Simulation summary

InGaZnO4 (amorphous, quench rate = 270 K/ps), O atom (of a hydroxyl; neighbours In at 2.15 Å (which has 5 O), Zn at 2.30 Å (5 O), In at 2.42 Å (5 O); H at 0.974 Å; 0.97 Å from the defect) at interstitial H (charge +1; as a hydroxyl; nearest metals Zn at 2.6 Å, In at 2.6 Å, In at 2.7 Å, Zn at 2.9 Å and Ga at 3.2 Å)
functional: r2SCAN with a full core hole
remark: such values missed their lab check; a learned potential made the glass; includes a lasting rearrangement of the glass
oxygen K-edge absorption threshold shift ΔE relative to the same atom in the absence of the defect: 1.61 eV
O K-edge XAS centroid shift vs. the same atom in the defect-free structure: 0.61 eV